- BaMgHgCl₆ in P312: r2SCAN+rVV10 shifted to the HSE06 gap refractive index in the long-wavelength limit 1.77, optical dielectric constant 3.12, 589 nm refractive index 1.80, optical birefringence (λ → ∞) 0.020, birefringence at 589 nm 0.023, νd 32
- Mn2NiPd6 in Fmmm: r2SCAN average QTAIM charge of Mn 0.89 e, average QTAIM charge of Ni 0.15 e, average QTAIM charge of Pd -0.32 e
- Cu2In2Sn in C2/c: r2SCAN spectral reflectance R(λ) at 450 nm 76 %, spectral reflectance R(λ) at 550 nm 79 %, spectral reflectance R(λ) at 633 nm 79 %, spectral reflectance R(λ) at 650 nm 78 %
- SrCuGa₂ in Cmcm: r2SCAN volume-normalized absorption cross section of a small nanosphere in water (400–700 nm) 17 μm²/μm³, volume-normalized absorption cross section of a small nanosphere in water (700–1350 nm) 7.7 μm²/μm³
- C₂₄H₂₀Cl₂N₄ in P1̄: r2SCAN+rVV10 formation enthalpy -0.02 eV atom⁻¹
- Sr3Au8In3 in C2/m: r2SCAN elastic stiffness constant C11 96.1 GPa, elastic stiffness constant C12 63.8 GPa, elastic stiffness constant C13 51.3 GPa, elastic stiffness constant C22 106 GPa, elastic stiffness constant C23 64.0 GPa, elastic stiffness constant C33 80.6 GPa
- Ti2N2S in P63/mmc: r2SCAN 3d-projected electron count per Ti site in the occupied bands 2.2, barycentre of the filled part of the Ti 3d band referenced to the Fermi energy -3.98 eV, 2p-projected electron count per N site in the occupied bands 4.1, barycentre of the filled part of the N 2p band referenced to the Fermi energy -4.05 eV, 3p-projected electron count per S site in the occupied bands 4.7, barycentre of the filled part of the S 3p band referenced to the Fermi energy -3.45 eV
- Cs₆Ag₂O in P6₃mc: r2SCAN formation enthalpy -0.32 eV atom⁻¹
- La₃BeTiS₇ in P6₃: r2SCAN 5d-projected electron count per La site in the occupied bands 1.7, 4f-projected electron count per La site in the occupied bands 0.2, VBM-referenced center of mass of the occupied La 4f partial DOS -2.54 eV, 3d-projected electron count per Ti site in the occupied bands 2.7, VBM-referenced center of mass of the occupied Ti 3d partial DOS -3.24 eV, 3p-projected electron count per S site in the occupied bands 4.6
- PaPu₂Zn₆ in R3̄m: r2SCAN calculated electronic band gap 0.00 eV
- Ho6Ni2Ga in Immm: r2SCAN (remark: metallic, and in good metals electrons carry most of the heat) ratio of bulk to shear moduli (K/G) 2.43, longitudinal elastic wave velocity (vl) 3.29 km s⁻¹, transverse acoustic velocity 1.70 km s⁻¹, mean sound speed 1.90 km s⁻¹, ΘD 197 K, minimal lattice thermal conductivity (k_min) 0.45 W m-1 K-1
- K₄GaCl₅ in I4/m: r2SCAN+rVV10 electron effective mass along the c axis 0.23 m0
- C₆H₁₈Br₄N₂Po in Cc: r2SCAN+rVV10 V/N 12.3 Å³ per atom
- C₁₂H₃₂Cl₂CuN₄O₈ in P1̄: r2SCAN+rVV10 mean Bader atomic volume of nitrogen 10.0 Å3, mean Bader atomic volume of hydrogen 5.8 Å3, mean Bader atomic volume of copper 12.3 Å3, mean Bader atomic volume of carbon 8.3 Å3, mean Bader atomic volume of oxygen 16.6 Å3, mean Bader atomic volume of chlorine 5.4 Å3
- YRhO₃ in Pnma: r2SCAN shifted to the HSE06 gap calculated onset–gap separation (E_onset − E_gap) 0.23 eV, direct optical absorption onset E_onset at 10 μm⁻¹ 3.13 eV, direct-transition absorption coefficient α(589 nm) 0.00 per μm, maximum theoretical PV efficiency for a 0.5-micrometer-thick absorber (direct absorption only) 6.2 %
- La₅In₂Se₂ in Cmce: r2SCAN+rVV10 5p-projected electron count per In site in the occupied bands 2.2, barycentre of the filled part of the In 5p band referenced to the Fermi energy -1.32 eV, 4p-projected electron count per Se site in the occupied bands 4.4, barycentre of the filled part of the Se 4p band referenced to the Fermi energy -4.25 eV